Computed values

1. HfO2/SiO2 on strained Si0.5Ge0.5(001) lattice-matched in plane to Si, mean line of the regular Ge atoms inside the Si0.5Ge0.5 in a stack: r²SCAN ΔSCF on HSE06 geometries (remark: one small model of the interface; the alloy is an ordered stand-in) Ge 2p binding energy relative to gas-phase GeH4 (solid referenced to the Si0.5Ge0.5 valence band maximum, gas to the vacuum level) -7.63 eV
2. the gas-phase reaction InCl3 + H2S → InCl2(SH) + HCl: transition-state theory on ωB97M(2)//PBE0-D3(BJ) (remark: not checked against measurements; the saddle lies below the separated products; the barrier from the reactants' complex may be much higher) log10 of the effective first-order rate constant in s⁻¹ for 100 Pa of coreactant at 200 °C 2.1, log10 of the effective first-order rate constant in s⁻¹ for 100 Pa of coreactant at 300 °C 2.2, log10 of the effective first-order rate constant in s⁻¹ for 100 Pa of coreactant at 400 °C 2.3
3. interfacial O vacancy in the SiO2/Si(001) model 2, 5.0 Å into the amorphous SiO2 from interface 1, total charge 0, reaction: Si-Si + H2O → Si-OH + H-Si: HSE (remark: one path at one site in one model; may include a change elsewhere in the stack; not checked against measurements) Ea (forward) 1.33 eV, reverse activation energy 3.02 eV, reaction energy (negative = exothermic) -1.70 eV
4. 3-hexyne adsorbed on amorphous SiO2 with 4.1 Si-CH3 per nm², coverage 0.69 per nm², reacted: C7H13 (with CH3 from the surface, on Si): RPBE-D3//r²SCAN+rVV10 (remark: not checked against measurements; one small patch, and a learned potential made the glass; other products may be lower) reactive adsorption energy E_ads vs. gas-phase adsorbate (more negative = stronger binding) -1.48 eV
5. the gas-phase dissociative electron attachment e⁻ + Hf(NMe2)(OH)3 → Hf(NMe2)(OH)2⁻ + OH: ωB97M-V//ωB97X-D3(BJ) (remark: not checked against measurements) 0 K thermochemical threshold energy 5.32 eV
6. reaction NbO(NH2)2(g) + e⁻ → NbO(NH2)(g) + NH2⁺(g) + 2e⁻: ωB97M-V//ωB97X-D3(BJ) (remark: not checked against measurements) 0 K thermochemical threshold energy 15.64 eV
7. InGaZnO4 (P2/m), vacancy of In, with its cations ordered, on the In site with 6 O neighbours at a mean 2.19 Å, net spin 1 μB at charge 0 and 2 μB at charge -1, in a metastable form at charge 0: HSE (remark: may be a broken-symmetry spin state; one charge is never the lowest (negative U); the carrier changes its orbital on the way; from an extrapolated curve; such barriers missed their lab check, and real ones can be far lower) height of the crossing point above the initial-state minimum in the configuration coordinate diagram, hole capture at q = -1 0.07 eV, Marcus barrier for hole capture in charge state -1 0.07 eV
8. the gas-phase dissociation PtOCl → PtO + Cl: B2GP-PLYP-D3(BJ)//ωB97X-D3(BJ) (remark: not checked against measurements; a ground state's spin is unsure) 0 K bond dissociation energy 3.05 eV